Calculated properties

* HgZn4Te5 (I-4m2), at 4 GPa: HSE06 volume change -7.077 %
* SrCaSb (I4/mmm), at 6 GPa: r²SCAN volume change -12.39 %
* GaAlP2 (P-4m2), at 3 GPa: r²SCAN volume change -3.091 %
* ScGaN2 (R-3m), at 5 GPa: r²SCAN volume change -2.128 %
* ScInAlN3 (P3m1), at 2 GPa: r²SCAN volume change -0.878 %
* Ga2Al3N5 (R3m), at 4 GPa: r²SCAN volume change -1.864 %
* Rb2CaCl2I2 (I4/mmm), at 6 GPa: r²SCAN volume change -18.89 %
* Al2B3N5 (I-4m2), at 2.5 GPa: HSE06 volume change -0.802 %
* Mg4IrCu (I422), at 10 GPa: r²SCAN volume change -10.24 %
* lead(II) oxide (Pnma), at 3 GPa: r2SCAN+rVV10 volume change -7.935 %
* Be2SSe (P-4m2), at 1.5 GPa: r²SCAN volume change -1.633 %
* Al5AsSb4 (I-4), at 1 GPa: r²SCAN volume change -1.615 %
* GeSi5 (P3m1), at 1 GPa: r²SCAN volume change -1.041 %
* LaAuGa6 (P4/mmm), at 15 GPa: r²SCAN volume change -12.31 %
* InAl2BN4 (P-42m), at 10 GPa: r²SCAN volume change -4.164 %
* LaScNi2Sn2 (P-3m1), at 1 GPa: r²SCAN volume change -1.084 %
* In3Al3Sb2As4 (P3m1), at 2 GPa: HSE06 volume change -3.080 %
* InAlP2 (P3m1), at 2 GPa: r²SCAN volume change -2.389 %
* aluminum nitride (P4_2/mnm), at 3 GPa: r²SCAN volume change -1.461 %
* SnSiGe2 (P-4m2), at 2 GPa: r²SCAN volume change -2.764 %
* Ag2CdSe4 (I4_1/a), at 8 GPa: r²SCAN volume change -11.53 %
* ScCd3AlO6 (R3m), at 12 GPa: HSE06 volume change -7.206 %
* OsGa3 (P4_2/mnm), at 6 GPa: r²SCAN volume change -3.976 %
* KRbH2F4 (I422), at 8 GPa: r²SCAN volume change -15.74 %
* Ba2Cu2CoO2S2 (I4/mmm), at 9 GPa: PBEsol volume change -8.243 %
* YCo3B2 (P6/mmm), at 20 GPa: r²SCAN volume change -7.435 %
* carbon dioxide (R-3m), at 6 GPa: HSE06+D3 volume change -27.64 %
* 2H-zinc selenide, at 3 GPa: PBEsol volume change -4.097 %
* α-oxygen, at 4.5 GPa: HSE06+D3 volume change -29.63 %
* chalcopyrite cadmium silicon phosphide, at 0.5 GPa: r²SCAN volume change -0.575 %
* KMgBi (P4/nmm), at 2 GPa: r²SCAN volume change -7.189 %
* Hf3TiP4 (P3m1), at 2.5 GPa: r²SCAN volume change -1.621 %